DFT results

* CrSn(PO4)2 [P21/m]: r²SCAN+U √⟨u²⟩ per Cartesian component for Cr at 0 K 0.045 Å, √⟨u²⟩ per Cartesian component for Sn at 0 K 0.033 Å, √⟨u²⟩ per Cartesian component for P at 0 K 0.040 Å, √⟨u²⟩ per Cartesian component for O at 0 K 0.058 Å
* CaAlO(BO₃) [#37]: DFT (r2SCAN) √⟨u²⟩ per Cartesian component for Ca at 0 K 0.048 Å, √⟨u²⟩ per Cartesian component for Al at 0 K 0.045 Å, √⟨u²⟩ per Cartesian component for B at 0 K 0.055 Å, √⟨u²⟩ per Cartesian component for O at 0 K 0.060 Å